With r²SCAN, we obtain for rhombohedral PdCu6 (R-3m) a lattice constant a of 4.076 Å and a lattice constant c of 17.57 Å.
With r²SCAN, we obtain for Tl substituting for Cd in Cd2HgO3 (R-3m) (1 in 8) a lattice constant a of 3.437 Å, a lattice constant c of 27.02 Å, a mean distance from the doped site to its 6 nearest neighbours of 2.345 Å and a change in volume per atom of 1.725 %.
Calculations on Cl substituting for Te (site 1 of 2) in Y8PtP3Te4 (R-3m) (25% Cl) with r²SCAN yield a lattice constant a of 8.272 Å, a lattice constant c of 21.05 Å, a mean distance from the doped site to its 6 nearest neighbours of 3.165 Å and a change in volume per atom of -1.410 %.
Calculations on a Cl dopant on a Te site in hexagonal Sc3As2Te (P63/mmc) (substituted fraction x = 1/8) with r²SCAN yield a lattice constant a of 3.944 Å, a lattice constant c of 19.51 Å, a mean distance from the doped site to its 6 nearest neighbours of 2.999 Å and a change in volume per atom of -0.586 %.
With r²SCAN, we obtain for tetragonal TiSiC2 (P-4m2) a lattice constant a of 3.190 Å and a lattice constant c of 4.616 Å.
Calculations on an Ir dopant on a Pt site in cubic CaYPt2 (Fm-3m) (substituted fraction x = 1/16) with r²SCAN yield a lattice constant a of 6.923 Å, a mean distance from the doped site to its 8 nearest neighbours of 2.971 Å and a change in volume per atom of -0.276 %.
Calculations on a Sr dopant on a Rb site in tetragonal RbCuC2 (P42/mmc) (substituted fraction x = 1/8) with r²SCAN yield a lattice constant a of 4.875 Å, a lattice constant c of 8.053 Å, a mean distance from the doped site to its 8 nearest neighbours of 2.908 Å and a change in volume per atom of -4.039 %.
As measured, SiO2 (P43212) has a = 7.456, c = 8.604 Å (keatite, tetragonal). Calculations on keatite (SiO2) (P43212) with HSE yield a lattice constant a of 7.498 Å and a lattice constant c of 9.092 Å.
Calculations on rhombohedral ordered GaP0.375As0.625 (R3m) with r²SCAN yield a lattice constant a of 3.950 Å and a lattice constant c of 77.40 Å.
Calculations on IrNi2Sb6 (P-31m) with r²SCAN yield a lattice constant a of 6.672 Å, a lattice constant c of 5.040 Å, a density of 8.889 g/cm³, a mean distance to the nearest neighbour of 2.542 Å and a shortest distance between two atoms of 2.529 Å.
Calculations on tetragonal Mg4RhCu3 (P4/mmm) with r²SCAN yield a lattice constant a of 4.392 Å and a lattice constant c of 6.231 Å.
With r²SCAN, we obtain for an In dopant on a Ge site (site 2 of 2) in tetragonal La8PtGe5 (I-4) (substituted fraction x = 1/10) a lattice constant a of 9.311 Å, a lattice constant c of 9.540 Å, a mean distance from the doped site to its 8 nearest neighbours of 3.337 Å and a change in volume per atom of 1.051 %.
Calculations on Bi substituting for Sb in Hf6InSb (Pm-3) (1 in 4) with r²SCAN yield a lattice constant a of 5.570 Å, a mean distance from the doped site to its 12 nearest neighbours of 3.162 Å and a change in volume per atom of 0.630 %.
Calculations on a Sb dopant on a Te site in trigonal YSiTe3 (P-31m) (substituted fraction x = 1/18) with r²SCAN+D3(BJ) yield a lattice constant a of 7.286 Å, a lattice constant c of 7.192 Å, a mean distance from the doped site to its nearest neighbour of 2.529 Å and a change in volume per atom of -0.592 %.
Experimentally, GeTe (rhombohedral, R3m) has a density of 6.18 g/cm³ (300 K). With r²SCAN+rVV10, we obtain for trigonal GeTe (P3m1) a lattice constant a of 3.942 Å, a lattice constant c of 4.590 Å, a density of 5.382 g/cm³, a mean distance to the nearest neighbour of 2.748 Å and a mean spacing of the layers of 4.590 Å.
With r²SCAN, we obtain for W substituting for Al (next to 8 Al and 4 Ti) in TiAl2 (I41/amd) (1 in 16) a lattice constant a of 3.962 Å, a lattice constant c of 24.05 Å, a mean distance from the doped site to its 12 nearest neighbours of 2.779 Å and a change in volume per atom of 0.165 %.
Calculations on O substituting for N in Zr3Zn3N (Fd-3m) (1 in 4) with r²SCAN yield a lattice constant a of 12.08 Å, a mean distance from the doped site to its 6 nearest neighbours of 2.288 Å and a change in volume per atom of -0.020 %.
With r²SCAN, we obtain for Sn substituting for Ga in MnCu2Ga (P4/mmm) (1 in 8) a lattice constant a of 3.739 Å, a lattice constant c of 3.741 Å, a mean distance from the doped site to its 12 nearest neighbours of 2.703 Å and a change in volume per atom of 1.981 %.
Calculations on tetragonal ZrPdIn2 (P4/mmm) with r²SCAN yield a lattice constant a of 3.219 Å and a lattice constant c of 7.584 Å.
Calculations on triclinic ordered Sn0.125Ge0.3125Si0.5625 (P1) with r²SCAN yield a lattice constant a of 3.990 Å, a lattice constant b of 8.941 Å and a lattice constant c of 10.56 Å.
With r²SCAN, we obtain for hexagonal Ti3Ni3Ge2Si (P-62m) a lattice constant a of 6.175 Å, a lattice constant c of 3.657 Å, a density of 6.780 g/cm³, a mean distance to the nearest neighbour of 2.441 Å and a shortest distance between two atoms of 2.359 Å.
With r²SCAN, we obtain for a Zr dopant on a Hg site in beta-HgS (substituted fraction x = 1/16) a lattice constant a of 5.982 Å, a mean distance from the doped site to its 4 nearest neighbours of 2.440 Å and a change in volume per atom of 2.227 %.
Calculations on monoclinic In2GaAs3 (Pm) with r²SCAN yield a lattice constant a of 7.313 Å, a lattice constant b of 4.212 Å and a lattice constant c of 10.32 Å.
With r²SCAN, we obtain for orthorhombic Cs2AuBi (Cmcm) a lattice constant a of 11.91 Å, a lattice constant b of 8.031 Å and a lattice constant c of 7.460 Å.